Calculated properties

compound; space group; case; theory; remark; result
a 3-atom Mn cluster on Cu(100); -; lowest form found, unreacted with the surface; r2SCAN+rVV10; this method missed its lab check; "per-atom dissociation energy of the supported cluster into isolated adatoms 0.20 eV; binding energy of one atom to the rest of the adsorbed cluster, relative to an isolated adatom (positive if bound) 0.31 eV; binding energy per atom relative to free atoms (positive = bound) 3.02 eV"
reaction MoCp(CO)2(NO)* → Mo(cyclo[CCHCHCHCH])(CO)2(NO)* + H* on Mo(321) precovered with 10.8 NH per nm²; -; surface cell area 1.67 nm²; optB88-vdW//rev-vdW-DF2; "the same calculation in rev-vdW-DF2 missed its lab check on clean surfaces' barriers; the surface itself rearranges; an adsorbed state may be short-lived; it may split as it lands; the barrier may be far too high, as the path may not begin at the reactant's lowest pose"; activation energy from the adsorbed reactant 1.45 eV
monoclinic HfO2; -; Zr–O defect pair (Zr_Hf–O_i), charge +1, spin 1/2, about C1 symmetry, nucleus: Hf with 8 O at 2.04 to 2.78 Å, 2.78 Å from the atom with the most spin; DD-PBE0 on HSE06 geometries; this charge is never the stable one; integrated spin magnetization in the atom's Voronoi volume -0.003 electrons
Sb segregant at the N-terminated Cu(111)/TiN(111) coincidence interface; -; one impurity atom per 0.66 nm², near-coincidence match of 4:3 surface cells, in-plane rotation 30°, misfit accommodated by straining TiN -2.4% and -2.4%; r2SCAN; "not checked against measurements; an idealized interface, with no sites tried inside the TiN"; surface segregation energy, substitutional solute in bulk Cu to the TiN fracture surface, negative if bound -2.14 eV
aqueous-phase reaction SiF3-Si(GeH3)3 + H2O (Si–Si cleavage, SiGe cluster model); -; neat H₂O, associative path, 3 added explicit H₂O; LC-ωPBE-D3(BJ)/SMD//B3LYP-D4; this method missed its lab check; "overall free-energy barrier ΔG‡ (25 °C, largest climb from the reactants or any earlier minimum) 95.8 kJ/mol; decadic logarithm of the Eyring–Polanyi rate per bond in s⁻¹ at 25 °C in neat water -4.0"
reaction Si2H6* + F* → SiH3SiH2* + HF* on Si-terminated PtSi(011) (axes b < a < c) precovered with 5.1 F per nm²; -; surface cell area 1.58 nm²; rev-vdW-DF2; "not checked against measurements; it may split as it lands; the surface itself rearranges"; ΔrE for separately adsorbed species 0.54 eV
rutile GeO2; -; Fe_i migration, path: the lowest for long-range travel along one line, charge +2; PBEsol; "a change of spin could lower the barrier; the supercell may bias an open shell's anisotropy; not checked against measurements"; "dE_m/dε for in-plane biaxial strain, (001) plane (ε > 0 in tension) -83 meV/%; dE_m/dε (uniaxial stress ∥ [100], tensile ε > 0) -21 meV/%"
N2H4 adsorbed on Ir(111) precovered with 2.5 Me-amd per nm²; -; 1.61 nm² cell, Me-amd: N,N'-dimethylacetamidinate; rev-vdW-DF2; this method missed its lab check on clean surfaces; surface binding energy of the adsorbate, Eb (negative if bound) -1.28 eV
amorphous Ga-Zn-O with Ga:Zn = 1:5; -; "O atom (of a hydroxyl; neighbours Zn at 2.00 Å (which has 4 O), Zn at 2.01 Å (4 O), Zn at 2.04 Å (4 O); H at 0.975 Å; 0.98 Å from the defect) at interstitial H (charge -1; as a hydroxyl; nearest metals Zn at 2.2 Å, Zn at 2.4 Å, Zn at 2.4 Å, Zn at 2.4 Å and Zn at 2.8 Å)"; LAK on r2SCAN geometries; "such values missed their lab check; a learned potential made the glass; it may ionize in a larger cell; metals trap two of the electrons, and in HSE06 such forms are almost never as stable as charge +1; includes a lasting rearrangement of the glass"; "nuclear quadrupole coupling constant C_Q of ¹⁷O -6.05 MHz; EFG asymmetry parameter η 0.10"
Nb3Al; Pm-3n; free-standing 0.92 nm diameter [110] nanowire, 28 atoms per repeat, as Al7Nb21; PBEsol on rescaled r2SCAN geometries; not checked against measurements; "energy ΔE above the bulk crystalline phase (T = 0 K) 1.149 eV per atom; effective surface energy γ_eff at 0 K (excess energy per nominal area) 2.45 J m-2"
α-cristobalite SiO2(101) surface with 4.9 single silanols/nm²; -; etch step (*CH2)SiF(CH3)2 + HF(g) + H2O(g) → *CH3 + H2O(g) + SiF2(CH3)2(g) (HF breaking the last Si-C back bond, with H2O as the proton's relay), 1.63 nm² surface cell; transition-state theory on RPBE//r2SCAN+rVV10; r2SCAN+rVV10 missed its lab check on barriers; "log10 of the rate constant in s⁻¹ for reaction from the adsorbed state at 25 °C -24.7; log10 of the rate constant in s⁻¹ for reaction from the adsorbed state at 250 °C -8.9; log10 of the rate constant in s⁻¹ for reaction from the adsorbed state at 600 °C -0.4"
A-type La2O3; -; O interstitial (O_i), net spin moment: 1 μB for charge -1, 0 μB for charge -2; DD-r2SCAN; "one charge is never the lowest (negative U); the carrier changes its orbital on the way; the host also self-traps holes; from an extrapolated curve; such barriers missed their lab check, and real ones can be far lower"; classical hole trapping barrier from configuration-coordinate potential energy curves, defect charge -2 before capture 0.16 eV
amorphous In-Zn oxide (In:Zn = 1:1); -; In atom (bonded to 6 O at 2.08 to 2.26 Å), defect-free, quenched sample 5; HSE06 on r2SCAN geometries; "such values missed their lab check, which had only other elements; a learned potential made the glass"; ¹¹⁵In NMR quadrupolar coupling parameter C_Q -198 MHz
aqueous cleavage of the Si-Ge bond of Si(OH)2-Ge on an edge of a ten-atom cage cut from silicon and capped with H, as on a (100) face, with Si elsewhere (a cluster model of SiGe) by HF; -; microsolvated by 3 extra waters, 1 mol/L etchant, associative route; r2SCAN-D4/SMD//B3LYP-D4; this method missed its lab check; "G_rel of the reactant complex (RC) at 25 °C, with the infinitely separated reactants set to zero 11.4 kJ/mol; G_rel of the Si–F bond-forming, H-transfer transition state TS1 (25 °C, zero at separated reactants) 47.5 kJ/mol; free-energy difference at 25 °C (first intermediate, an adduct, minus separated reactants) 34.3 kJ/mol; Gibbs free energy of the second intermediate (bond cleaved, new group on the central atom) relative to the separated reactants at 25 °C 20.6 kJ/mol; ΔG(TS3, 2 H transfers) vs. separated reactants at 25 °C 20.3 kJ/mol; ΔGPC relative to isolated reactants (T = 25 °C) -71.5 kJ/mol"
monoclinic ZrO2; P2_1/c, No. 14; C–Ta defect pair (CO–TaZr), charge 0, spin 1/2, on the O site with 4 Zr at a mean 2.21 Å, about C1 symmetry, nucleus: Zr with 6 O at 2.04 to 2.31 Å and 1 C at 2.25 Å, 2.25 Å from the atom with the most spin; DD-PBE0 on HSE06 geometries; "hardly checked against measurements for such a metal; this charge is never the stable one; the isotropic part is numerically unsure by about 3 MHz; the isotropic part lacks core polarization"; ⁹¹Zr isotropic hyperfine coupling constant -27.3 MHz
pristine (100) face of TiC; -; ordered monolayer of the amine C8H19N (R-NH2 → RNH2*, R = octyl), packing density 3.57 molecules/nm², 1 per supercell; optB88-vdW on rev-vdW-DF2 geometries; "this kind of calculation missed its lab check; such changes were mostly too negative; noisy by about 0.05 eV"; work function shift ΔΦ on coating -1.98 eV
gaseous Sn(acac)2; -; name: bis(acetylacetonato)tin; G0W0@ωB97X-D3(BJ)//ωB97X-D3(BJ); -; negative of the energy of occupied level 1 relative to vacuum, counted from the highest, degenerate levels grouped 8.7 eV
amorphous Si3N4 with surface densities of 4.3 F per nm² and 4.3 NH per nm²; -; "surface Si atom (bonded to 3 N, and to F of the adsorbate; 2.1 Å below the adsorbate-free surface's top heavy atom) beside reacted WF6 (split into F5W (on N) and F (on Si)), adsorbate coverage of 0.86 per nm²"; r2SCAN+rVV10; "one small patch, and a learned potential made the glass; the surface is metastable, as it has a lower form; other products may be lower"; "shortest Si–N bond 1.70 Å; longest Si–N bond 1.71 Å; Si–F bond length to the adsorbate 1.60 Å"
diamond cubic Si; -; Au–Se defect pair (AuSi–SeSi), net spin moment: 2 μB for charge +1, 1 μB for charge 0; r2SCAN; "the spin is unsure; such energies were too low in their lab check"; "vertical optical emission energy, conduction band to defect, charge +1 before capture 0.33 eV; Franck-Condon photoionization energy for electron release from charge 0 0.59 eV; vertical optical emission energy, defect to valence band, charge 0 before capture 0.18 eV; Franck-Condon photoionization energy for hole release from charge +1 0.44 eV"
Si2CN4; Aea2; Ru on Si's site; HSE06; -; "ZPL of the conduction-band-to-defect transition (initial charge state 0) 3.08 eV; lattice relaxation energy for electron capture by the 0 charge state 1.03 eV; mean energy of the phonons coupled to electron capture by a center of charge 0 102 meV; classical electron capture barrier for charge state 0 1.03 eV; emission peak energy for radiative electron capture in charge state 0 2.05 eV; PL band width W(300 K) for electron capture by the 0 state 0.78 eV"
a-InGaZnO (In:Ga:Zn = 2:3:1); -; "O atom (bonded to 3 Ga; 2.84 Å from the defect) at an O vacancy holding one H (charge -1; as H on metal; the missing O was bonded to 2 In and 2 Ga; nearest metals In at 1.6 Å, In at 2.1 Å, Ga at 2.2 Å, Ga at 2.3 Å and Zn at 3.4 Å)"; HSE06 on r2SCAN geometries; "such values missed their lab check; a learned potential made the glass; metals trap two of the electrons, and in HSE06 such forms are almost never as stable as charge +1"; nuclear quadrupole coupling constant C_Q of ¹⁷O 5.89 MHz
elementary step SiH3Cl* → SiH2Cl* + H* on the Ni/Si-terminated NiSi(111) surface precovered by 1.9 acac nm⁻²; -; 1.54 nm² cell, acac: acetylacetonate; r2SCAN+rVV10//rev-vdW-DF2; "the same calculation in rev-vdW-DF2 missed its lab check on clean surfaces' barriers; getting through the layer probably has a higher barrier; the clean surface's cell may differ in width; the clean surface's value is doubtful; it binds differently on the clean surface; the top lies below the separated reactants or products"; transition-state energy relative to that on the clean surface, both referenced to the gas phase -0.29 eV
ZnF2(101); -; reaction Zn* + 2 F* + 2 Hacac(g) → Zn vacancy + Zn(acac)2(g) + 2 HF(g) at a top Zn atom (originally bonded to 5 F), 1.32 nm² cell; HSE06-D3(BJ)//r2SCAN+rVV10; r2SCAN+rVV10 missed its lab check on which materials etch; overall reaction energy per atom removed 2.39 eV
free-standing 2H-MoSe2 monolayer with an adsorbed B atom; -; -; rev-vdW-DF2; "the same atoms are lower as another defect; not checked against measurements"; neutral formation energy referenced to α-B 3.61 eV
ordered Ga0.25Al0.75P; P-43m, No. 215; Pd dopant on a Ga site (PdGa), chemically ordered alloy; DD-RSH-CAM; -; "Pd–P nearest-neighbour bond length for charge -2 2.38 Å; displacement of Pd from the lattice site in charge state -2 0.02 Å"
zero-bias MIM junction of FE Hf0.5Zr0.5O2(111) (Pca2_1) with Ru(0001) on both sides; -; film of 6 cation layers, cation-ordered alloy, lattice-matched hcp Ru, sharp interfaces and one domain, cubic fluorite as the P = 0 reference, first metal plane of the top electrode made of Nb, P down, away from the top interface; PBEsol on r2SCAN+rVV10 geometries; not checked against measurements; out-of-plane electric field in the film (negative when opposite to the polarization) 6.4 MV/cm
the reaction IrCl3* → IrCl2* + Cl* on Si-terminated IrSi(011) (axes b < a < c) precovered with 8.3 I per nm²; -; 1.57 nm² cell; harmonic transition-state theory on r2SCAN+rVV10//rev-vdW-DF2; "the same calculation in rev-vdW-DF2 missed its lab check on clean surfaces' barriers; the layer rearranges into a higher form than its reference, and a lower one may exist; any barrier to entering the layer is left out; only an estimate, as no saddle converged; may be too fast, as any rise to the separated fragments isn't counted"; decadic logarithm of the reactive sticking coefficient at 300 °C in the absence of blocking by the layer 0.0
a shorted capacitor of polar (Pca21) ZrO2 (001) between Mo(110) electrodes; -; 8 cation planes thick, bcc Mo strained to fit the film, abrupt single-domain model, polarization counted from cubic fluorite, with 1/2 O added and 1/2 H added for each outermost cation at its top interface, polarized away from the top interface, planes counted from the interface that the polarization points away from; r2SCAN+rVV10; not checked against measurements; "LDOS at EF (cation plane 7) 0.0079 per eV per cation; LDOS at EF (cation plane 8) 0.15 per eV per cation"
protonolysis reaction Al(CH3O)(CH3)2(g) + CH3OH(g) → Al(CH3O)2(CH3)(g) + CH4(g); -; -; PBE0-D3(BJ)//ωB97X-D3(BJ); the same calculation in ωB97M-V missed its lab check on activation energies; enthalpy of activation at 298 K (singlet pathway, from separated reactants) -22.5 kJ/mol
silicon (space group Fd-3m) substitutionally doped with oxygen to 7.7×10²⁰ atoms/cm³ (1.56 atomic percent); -; neutral dopant superlattice, r2SCAN cell parameters of the undoped host, mm2 (C2v) symmetry at the dopant, SOC excluded; LAK on r2SCAN geometries; not checked against measurements; "change in energy on doping of the lowest level arising from the conduction band edge splitting 0.007 eV; spectral weight carried by the lowest level arising from the conduction-band-edge splitting 78 %; ΔEC on doping, 2nd-lowest sublevel of the split edge 0.142 eV; spectral weight of the second-lowest sublevel of the split CBM 16 %"
1T-HfS2; P-3m1, No. 164; Pd dopant on a Hf site (PdHf); r2SCAN+rVV10 with HSE06 band edges; "less sure for a partly filled d or f shell; a charge may not be stable; a lower state may be missing"; "(-/2-) charge transition level above the VBM 1.56 eV; (-/2-) charge transition level below the CBM 0.29 eV"
Mg-Sn codoped zincblende GaN with 4.17% and 4.17% of the cations replaced, respectively; -; σ = 0, single SQS configuration, Ga44Mg2Sn2N48; r2SCAN+rVV10; -; "average QTAIM atomic charge of Ga 1.65 e; average QTAIM atomic charge of Sn 2.02 e; average QTAIM atomic charge of Mg 1.69 e; average QTAIM atomic charge of N -1.67 e"